crystal  system  functional  remark  result
gaseous SnCl2I2  name: dichlorodiiodotin  binary-encounter-Bethe (BEB) theory on Hartree-Fock orbitals with an ωB97M-V threshold  not checked against measurements  total ionization cross section at an incident electron energy of 100 eV 17.4 Å²; total ionization cross section at an incident electron energy of 200 eV 12.9 Å²; total ionization cross section at an incident electron energy of 500 eV 7.17 Å²; total ionization cross section at an incident electron energy of 1000 eV 4.25 Å²
gas-phase reaction MoO2Br2 + SiCl(OSiH3)3 → MoO(OSi(OSiH3)3)Br2Cl  second reactant: a molecular model of a chloride; surface modeled: silica  transition-state theory with Eckart tunneling on ωB97M-V//ωB97X-D3(BJ)  not checked against measurements; another of the model's groups binds in the highest saddle, which may lie too low  common logarithm of the limiting high-pressure reaction probability per collision at 100 °C -20.0; common logarithm of the limiting high-pressure reaction probability per collision at 200 °C -17.5; common logarithm of the limiting high-pressure reaction probability per collision at 300 °C -15.9; common logarithm of the limiting high-pressure reaction probability per collision at 400 °C -14.8
gaseous Ru(CO)(PMe3)  name: carbonyl(trimethylphosphine)ruthenium  PBE0-D3(BJ)//ωB97X-D3(BJ)  a ground state's spin is unsure  singlet–triplet splitting ΔE<sub>ST</sub> (triplet minus singlet, no ZPE) 0.11 eV
Ti(NH<sub>2</sub>O)(OH)(H<sub>2</sub>O)<sub>4</sub>²⁺ (aq)  distorted pentagonal bipyramidal, singlet, ligand bound by 1 O on N and 1 amine N; ligand, in any protonation state: hydroxylamine  B3LYP-D4/C-PCM with no outer waters  -  r(O–H) for the most positive H 0.972 Å; vibrational zero-point energy 381.0 kJ/mol; CN_Ti 7